Calculated properties

* Ge2SnSeTe2 (Immm): DFT (PBEsol) crystal density 6.387 g/cm3, avg. NN distance r<sub>NN</sub> 2.898 angstrom, cell length a 4.185 angstrom, unit cell dimension b 5.913 angstrom, c 12.57 angstrom, mean distance between the germanium site and the 6 closest atoms 2.922 angstrom
* orthorhombic Hg<sub>2</sub>MnPN<sub>4</sub> (#42): DFT (PBEsol) crystal density 8.920 g/cm3, avg. NN distance r<sub>NN</sub> 1.853 angstrom, cell length a 6.413 angstrom, unit cell dimension b 6.414 angstrom, c 9.832 angstrom, mean distance between the mercury site and the 4 closest atoms 2.277 angstrom
* Pt3Ge (P63/mmc): DFT (r2SCAN) crystal density 17.91 g/cm3, avg. NN distance r<sub>NN</sub> 2.718 angstrom, cell length a 5.667 angstrom, c 4.385 angstrom, mean distance between the platinum site and the 12 closest atoms 2.788 angstrom
* hexagonal Zr<sub>3</sub>N (#182): DFT (r2SCAN) crystal density 6.519 g/cm3, avg. NN distance r<sub>NN</sub> 2.268 angstrom, cell length a 5.666 angstrom, c 5.272 angstrom, mean distance between the zirconium site and the 2 closest atoms 2.268 angstrom
* trigonal Ti<sub>3</sub>CoPt<sub>2</sub>Si<sub>3</sub> (#156): DFT (r2SCAN) crystal density 7.668 g/cm3, avg. NN distance r<sub>NN</sub> 2.462 angstrom, cell length a 3.996 angstrom, c 10.60 angstrom, mean first-shell distance at the Pt site 2.510 angstrom
* In5Al3N4As4 (R3m): DFT (r2SCAN) crystal density 5.400 g/cm3, avg. NN distance r<sub>NN</sub> 2.258 angstrom, cell length a 3.776 angstrom, c 75.51 angstrom, mean distance between the indium site and the 4 closest atoms 2.361 angstrom
* B1 CdTe, ε<sub>biax</sub> = -1.5% in the (110) plane: DFT (r2SCAN) crystal density 7.192 g/cm3, avg. NN distance r<sub>NN</sub> 2.997 angstrom, shortest bond length from Cd to its first coordination sphere 2.997 angstrom, longest Cd bond length in the first coordination shell 3.041 angstrom, perpendicular strain ε<sub>⊥</sub> along the (110) normal 1.427 %; vs measured: unstrained CdTe (cubic, F-43m): density 5.86 g/cm³
* hexagonal MnAl<sub>2</sub>Pb (#194): DFT (PBEsol) crystal density 7.685 g/cm3, avg. NN distance r<sub>NN</sub> 2.518 angstrom, cell length a 4.473 angstrom, c 7.885 angstrom, mean distance between the lead site and the 3 closest atoms 2.582 angstrom
* monoclinic GaAs (#10): DFT (PBEsol) crystal density 6.584 g/cm3, avg. NN distance r<sub>NN</sub> 2.820 angstrom, cell length a 2.934 angstrom, unit cell dimension b 4.347 angstrom, c 2.959 angstrom, interaxial angle β in the conventional cell 104.8 °; vs measured: GaAs (F-43m): density 5.3 g/cm³ (298 K)
* tetragonal Al<sub>2</sub>AsBi (#122): DFT (r2SCAN) crystal density 5.183 g/cm3, avg. NN distance r<sub>NN</sub> 2.545 angstrom, cell length a 6.020 angstrom, c 11.95 angstrom, mean distance between the aluminum site and the 4 closest atoms 2.606 angstrom
* RhAl5 (P-3m1): DFT (PBEsol) crystal density 4.252 g/cm3, avg. NN distance r<sub>NN</sub> 2.686 angstrom, cell length a 2.863 angstrom, c 13.09 angstrom, mean distance between the rhodium site and the 12 closest atoms 2.697 angstrom
* MoSn2S6 (P-31m): r2SCAN+rVV10 crystal density 4.435 g/cm3, avg. NN distance r<sub>NN</sub> 2.460 angstrom, cell length a 6.339 angstrom, c 5.656 angstrom, mean distance between the molybdenum site and the 6 closest atoms 2.422 angstrom